Calculated properties

formula  space group  system  experiment  method  remark  formation energy [eV atom⁻¹]
ordered Ge0.5Sn0.5S1.5Se0.5  P3m1, no. 156  -  -  r2SCAN+D3(BJ)  -  -0.37
Sr2HfPbO6  P4/mmm, no. 123  -  -  TPSS  doubtful: it includes the strain energy of another functional's geometry  -2.54
FeS  P-62c, no. 190  -  FeS (troilite, P-62c): formation enthalpy -100 kJ/mol (298.15 K)  SevenNet-l3i5 (machine-learned potential)  doubtful: it includes the strain energy of another functional's geometry  -0.28
YMn2Al2  Imma, no. 74  -  -  PBE  -  -0.19
SnSiO4  Ima2  -  -  LDA  -  -2.27
cubic CaF2  -  -  formation enthalpy -1215 kJ/mol (298.15 K)  r2SCAN  -  -4.23
InGa3Al2As6  P3m1  -  -  TPSS  -  -0.34
Mo2S3Se  Pmn21  -  -  PET-MAD-S 1.6+D3(BJ) (machine-learned potential)  -  -0.99
ferroelectric LiNbO3  R3c  started as R3c  formation enthalpy -1338 kJ/mol, or -2.774 eV/atom  PBE  -  -2.57
ordered Sn0.4Ge0.6S0.2Se0.8  Cm, no. 8  -  -  r2SCAN  -  -0.24
ZrSn2STe4Se  -  2D sheet  -  SevenNet-0 (machine-learned potential)  doubtful: it relaxed to a cell whose proportions differ from the given one's by over 8%  -0.52
KYZr2O6  Amm2, no. 38  -  -  PBEsol  -  -3.24
CaZn2S2Se  P3m1  -  -  PET-OMat-S+D3(BJ) (machine-learned potential)  -  -1.10
AuInSn3  Cc, no. 9  -  -  PET-OMat-S (machine-learned potential)  -  -0.11
Y2SiGeO7  Cm, no. 8  -  -  MACE-MPA-0+D3(BJ) (machine-learned potential)  -  -3.14
CrTiCN  Cm  -  -  r2SCAN+rVV10  doubtful: it includes the strain energy of another functional's geometry  -0.98